binary-encounter-Bethe (BEB) theory on Hartree-Fock orbitals with an ωB97M-V threshold gives gaseous Si(CH2Ph)F3 (name: (benzyl)trifluorosilane) (remark: not checked against measurements) a total cross section for ionization by electron impact at 70 eV of 18.5 Å², a total cross section for ionization by electron impact at 100 eV of 18.7 Å², a total cross section for ionization by electron impact at 200 eV of 15.5 Å², a total cross section for ionization by electron impact at 500 eV of 9.51 Å² and a total cross section for ionization by electron impact at 1000 eV of 5.87 Å².
binary-encounter-Bethe (BEB) theory on Hartree-Fock orbitals with an ωB97M-V threshold predicts that gaseous InHCl (name: chlorohydridoindium) (remark: not checked against measurements) has a total cross section for ionization by electron impact at 70 eV of 7.85 Å², a total cross section for ionization by electron impact at 100 eV of 7.53 Å², a total cross section for ionization by electron impact at 200 eV of 5.98 Å², a total cross section for ionization by electron impact at 500 eV of 3.59 Å² and a total cross section for ionization by electron impact at 1000 eV of 2.21 Å².
binary-encounter-Bethe (BEB) theory on Hartree-Fock orbitals with an ωB97M-V threshold predicts that gaseous WF4(OH) (name: tetrafluoro(hydroxo)tungsten) (remark: not checked against measurements; Hartree-Fock's electronic state may differ from DFT's) has a total cross section for ionization by electron impact at 70 eV of 7.95 Å², a total cross section for ionization by electron impact at 100 eV of 8.68 Å², a total cross section for ionization by electron impact at 200 eV of 8.12 Å², a total cross section for ionization by electron impact at 500 eV of 5.44 Å² and a total cross section for ionization by electron impact at 1000 eV of 3.48 Å².
binary-encounter-Bethe (BEB) theory on Hartree-Fock orbitals with an ωB97M-V threshold gives gaseous TiCp(OH)3 (name: (cyclopentadienyl)trihydroxotitanium) (remark: not checked against measurements; Hartree-Fock's electronic state may differ from DFT's) a total cross section for ionization by electron impact at 70 eV of 18.2 Å², a total cross section for ionization by electron impact at 100 eV of 18.2 Å², a total cross section for ionization by electron impact at 200 eV of 15.2 Å², a total cross section for ionization by electron impact at 500 eV of 9.23 Å² and a total cross section for ionization by electron impact at 1000 eV of 5.69 Å².
binary-encounter-Bethe (BEB) theory on Hartree-Fock orbitals with an ωB97M-V threshold predicts that gaseous AlCl2(NEt2) (name: dichloro(diethylamido)aluminium) (remark: not checked against measurements) has a total cross section for ionization by electron impact at 70 eV of 21.0 Å², a total cross section for ionization by electron impact at 100 eV of 20.4 Å², a total cross section for ionization by electron impact at 200 eV of 16.0 Å², a total cross section for ionization by electron impact at 500 eV of 9.31 Å² and a total cross section for ionization by electron impact at 1000 eV of 5.61 Å².
binary-encounter-Bethe (BEB) theory on Hartree-Fock orbitals with an ωB97M-V threshold gives gaseous InO(OH) (name: hydroxooxoindium) (remark: not checked against measurements) a total cross section for ionization by electron impact at 70 eV of 7.66 Å², a total cross section for ionization by electron impact at 100 eV of 7.77 Å², a total cross section for ionization by electron impact at 200 eV of 6.69 Å², a total cross section for ionization by electron impact at 500 eV of 4.25 Å² and a total cross section for ionization by electron impact at 1000 eV of 2.67 Å².
binary-encounter-Bethe (BEB) theory on Hartree-Fock orbitals with an ωB97M-V threshold predicts that gaseous Ta(allyl)Cl4 (name: (allyl)tetrachlorotantalum) (remark: not checked against measurements; Hartree-Fock's electronic state may differ from DFT's) has a total cross section for ionization by electron impact at 70 eV of 22.6 Å², a total cross section for ionization by electron impact at 100 eV of 21.9 Å², a total cross section for ionization by electron impact at 200 eV of 17.2 Å², a total cross section for ionization by electron impact at 500 eV of 10.0 Å² and a total cross section for ionization by electron impact at 1000 eV of 6.04 Å².
binary-encounter-Bethe (BEB) theory on Hartree-Fock orbitals with an ωB97M-V threshold gives gaseous MoHCl (name: chlorohydridomolybdenum) (remark: not checked against measurements; Hartree-Fock's electronic state may differ from DFT's) a total cross section for ionization by electron impact at 70 eV of 9.05 Å², a total cross section for ionization by electron impact at 100 eV of 8.65 Å², a total cross section for ionization by electron impact at 200 eV of 6.73 Å², a total cross section for ionization by electron impact at 500 eV of 3.90 Å² and a total cross section for ionization by electron impact at 1000 eV of 2.35 Å².
binary-encounter-Bethe (BEB) theory on Hartree-Fock orbitals with an ωB97M-V threshold predicts that gaseous CoCl2(C2H4) (name: dichloro(ethylene)cobalt) (remark: not checked against measurements; Hartree-Fock's electronic state may differ from DFT's) has a total cross section for ionization by electron impact at 70 eV of 13.7 Å², a total cross section for ionization by electron impact at 100 eV of 13.5 Å², a total cross section for ionization by electron impact at 200 eV of 10.9 Å², a total cross section for ionization by electron impact at 500 eV of 6.58 Å² and a total cross section for ionization by electron impact at 1000 eV of 4.06 Å².
binary-encounter-Bethe (BEB) theory on Hartree-Fock orbitals with an ωB97M-V threshold predicts that gaseous SiCl2(NCMe) (name: (acetonitrile)dichlorosilicon) (remark: not checked against measurements) has a total cross section for ionization by electron impact at 70 eV of 15.8 Å², a total cross section for ionization by electron impact at 100 eV of 15.1 Å², a total cross section for ionization by electron impact at 200 eV of 11.7 Å², a total cross section for ionization by electron impact at 500 eV of 6.71 Å² and a total cross section for ionization by electron impact at 1000 eV of 4.03 Å².
binary-encounter-Bethe (BEB) theory on Hartree-Fock orbitals with an ωB97M-V threshold gives gaseous SnH(OMe) (name: hydrido(methoxo)tin) (remark: not checked against measurements) a total cross section for ionization by electron impact at 70 eV of 8.86 Å², a total cross section for ionization by electron impact at 100 eV of 8.46 Å², a total cross section for ionization by electron impact at 200 eV of 6.57 Å², a total cross section for ionization by electron impact at 500 eV of 3.80 Å² and a total cross section for ionization by electron impact at 1000 eV of 2.29 Å².
binary-encounter-Bethe (BEB) theory on Hartree-Fock orbitals with an ωB97M-V threshold predicts that gaseous SiMeI3 (name: triiodo(methyl)silane) (remark: not checked against measurements) has a total cross section for ionization by electron impact at 70 eV of 20.6 Å², a total cross section for ionization by electron impact at 100 eV of 18.9 Å², a total cross section for ionization by electron impact at 200 eV of 13.8 Å², a total cross section for ionization by electron impact at 500 eV of 7.62 Å² and a total cross section for ionization by electron impact at 1000 eV of 4.50 Å².
binary-encounter-Bethe (BEB) theory on Hartree-Fock orbitals with an ωB97M-V threshold predicts that gaseous AlCl(NHMe) (name: chloro(methylamido)aluminium) (remark: not checked against measurements) has a total cross section for ionization by electron impact at 70 eV of 11.3 Å², a total cross section for ionization by electron impact at 100 eV of 10.8 Å², a total cross section for ionization by electron impact at 200 eV of 8.33 Å², a total cross section for ionization by electron impact at 500 eV of 4.78 Å² and a total cross section for ionization by electron impact at 1000 eV of 2.87 Å².
binary-encounter-Bethe (BEB) theory on Hartree-Fock orbitals with an ωB97M-V threshold predicts that gaseous SiEtCl (name: chloro(ethyl)silicon) (remark: not checked against measurements) has a total cross section for ionization by electron impact at 70 eV of 12.1 Å², a total cross section for ionization by electron impact at 100 eV of 11.5 Å², a total cross section for ionization by electron impact at 200 eV of 8.79 Å², a total cross section for ionization by electron impact at 500 eV of 5.00 Å² and a total cross section for ionization by electron impact at 1000 eV of 2.99 Å².
binary-encounter-Bethe (BEB) theory on Hartree-Fock orbitals with an ωB97M-V threshold predicts that gaseous GeMe3(OMe) (name: methoxytrimethylgermane) (remark: not checked against measurements) has a total cross section for ionization by electron impact at 70 eV of 16.2 Å², a total cross section for ionization by electron impact at 100 eV of 15.8 Å², a total cross section for ionization by electron impact at 200 eV of 12.6 Å², a total cross section for ionization by electron impact at 500 eV of 7.36 Å² and a total cross section for ionization by electron impact at 1000 eV of 4.46 Å².
binary-encounter-Bethe (BEB) theory on Hartree-Fock orbitals with an ωB97M-V threshold predicts that gaseous GeMe(OMe)3 (name: trimethoxy(methyl)germane) (remark: not checked against measurements) has a total cross section for ionization by electron impact at 70 eV of 17.9 Å², a total cross section for ionization by electron impact at 100 eV of 17.9 Å², a total cross section for ionization by electron impact at 200 eV of 14.7 Å², a total cross section for ionization by electron impact at 500 eV of 8.87 Å² and a total cross section for ionization by electron impact at 1000 eV of 5.43 Å².
binary-encounter-Bethe (BEB) theory on Hartree-Fock orbitals with an ωB97M-V threshold gives gaseous NiBr(NH2) (name: amidobromonickel) (remark: not checked against measurements; its ionization threshold is unsure; Hartree-Fock's electronic state may differ from DFT's) a total cross section for ionization by electron impact at 70 eV of 9.30 Å², a total cross section for ionization by electron impact at 100 eV of 9.05 Å², a total cross section for ionization by electron impact at 200 eV of 7.37 Å², a total cross section for ionization by electron impact at 500 eV of 4.55 Å² and a total cross section for ionization by electron impact at 1000 eV of 2.84 Å².
binary-encounter-Bethe (BEB) theory on Hartree-Fock orbitals with an ωB97M-V threshold gives gaseous NH2Br (name: bromoamine) (remark: not checked against measurements) a total cross section for ionization by electron impact at 70 eV of 6.57 Å², a total cross section for ionization by electron impact at 100 eV of 6.30 Å², a total cross section for ionization by electron impact at 200 eV of 4.89 Å², a total cross section for ionization by electron impact at 500 eV of 2.82 Å² and a total cross section for ionization by electron impact at 1000 eV of 1.69 Å².
binary-encounter-Bethe (BEB) theory on Hartree-Fock orbitals with an ωB97M-V threshold gives gaseous InFBr (name: bromofluoroindium) (remark: not checked against measurements) a total cross section for ionization by electron impact at 70 eV of 8.40 Å², a total cross section for ionization by electron impact at 100 eV of 8.28 Å², a total cross section for ionization by electron impact at 200 eV of 6.85 Å², a total cross section for ionization by electron impact at 500 eV of 4.24 Å² and a total cross section for ionization by electron impact at 1000 eV of 2.64 Å².
binary-encounter-Bethe (BEB) theory on Hartree-Fock orbitals with an ωB97M-V threshold predicts that gaseous SiCl3(NMe2) (name: trichloro(dimethylamino)silane) (remark: not checked against measurements) has a total cross section for ionization by electron impact at 70 eV of 18.7 Å², a total cross section for ionization by electron impact at 100 eV of 18.2 Å², a total cross section for ionization by electron impact at 200 eV of 14.3 Å², a total cross section for ionization by electron impact at 500 eV of 8.29 Å² and a total cross section for ionization by electron impact at 1000 eV of 5.00 Å².
binary-encounter-Bethe (BEB) theory on Hartree-Fock orbitals with an ωB97M-V threshold gives gaseous InMe3(C2H4) (name: (ethylene)trimethylindium) (remark: not checked against measurements) a total cross section for ionization by electron impact at 70 eV of 18.8 Å², a total cross section for ionization by electron impact at 100 eV of 18.2 Å², a total cross section for ionization by electron impact at 200 eV of 14.5 Å², a total cross section for ionization by electron impact at 500 eV of 8.58 Å² and a total cross section for ionization by electron impact at 1000 eV of 5.24 Å².
binary-encounter-Bethe (BEB) theory on Hartree-Fock orbitals with an ωB97M-V threshold predicts that gaseous InCl(PH3) (name: chloro(phosphine)indium) (remark: not checked against measurements) has a total cross section for ionization by electron impact at 70 eV of 12.4 Å², a total cross section for ionization by electron impact at 100 eV of 11.8 Å², a total cross section for ionization by electron impact at 200 eV of 9.10 Å², a total cross section for ionization by electron impact at 500 eV of 5.31 Å² and a total cross section for ionization by electron impact at 1000 eV of 3.23 Å².
binary-encounter-Bethe (BEB) theory on Hartree-Fock orbitals with an ωB97M-V threshold gives gaseous TeCl (name: tellurium monochloride) (remark: not checked against measurements) a total cross section for ionization by electron impact at 70 eV of 8.20 Å², a total cross section for ionization by electron impact at 100 eV of 7.57 Å², a total cross section for ionization by electron impact at 200 eV of 5.56 Å², a total cross section for ionization by electron impact at 500 eV of 3.08 Å² and a total cross section for ionization by electron impact at 1000 eV of 1.82 Å².
binary-encounter-Bethe (BEB) theory on Hartree-Fock orbitals with an ωB97M-V threshold predicts that gaseous C2H3 (name: vinyl radical) (remark: not checked against measurements) has a total cross section for ionization by electron impact at 70 eV of 5.14 Å², a total cross section for ionization by electron impact at 100 eV of 4.95 Å², a total cross section for ionization by electron impact at 200 eV of 3.87 Å², a total cross section for ionization by electron impact at 500 eV of 2.24 Å² and a total cross section for ionization by electron impact at 1000 eV of 1.35 Å².